{"compound": "Ti5HfCN5", "space_group": "P3m1", "method": "SevenNet-0 (machine-learned potential)", "modulus of rigidity (Hill average) [GPa]": 132.0, "VRH-averaged elastic modulus E [GPa]": 342.2, "C11 [GPa]": 440.8, "C12 [GPa]": 176.5, "C13 [GPa]": 218.2, "C33 [GPa]": 408.4}
{"compound": "lead metaniobate", "space_group": "C2/m", "system": "+3% biaxial strain in the (001) plane, other dimensions held", "method": "ωB97X", "calculated E_gap [eV]": 8.91}
{"compound": "Ir2Hf2Ca", "space_group": "I4/mmm", "method": "GGA-PBEsol", "mean atomic volume [Å^3/atom]": 21.5}
{"compound": "InSrBaAsO6", "space_group": "F-43m", "method": "GGA-PBEsol", "Poisson's ratio from the Hill-averaged bulk and shear moduli": 0.261, "longitudinal sound velocity vl (polycrystalline) [km s⁻¹]": 6.348, "speed of sound (shear waves, polycrystal) [km s⁻¹]": 3.611, "Debye temperature from elastic wave velocities [K]": 512.7}
{"compound": "HfCdN2", "space_group": "R-3m", "system": "-1.6% biaxial strain in the (0001) plane", "method": "r²SCAN", "remark": "without LO-TO splitting", "highest phonon wavenumber at q = 0 (without LO–TO splitting) [cm^-1]": 633}
{"compound": "SnYLa5SiC2", "space_group": "Immm", "method": "r²SCAN", "ΔHf [eV/atom]": -0.53}
{"compound": "RuMnNb2", "space_group": "Fm-3m", "method": "HSE12", "mean atomic volume [Å^3/atom]": 14.9}
{"compound": "ZnAuPdCa", "space_group": "R3m", "method": "r²SCAN", "mean atomic volume [Å^3/atom]": 20.5}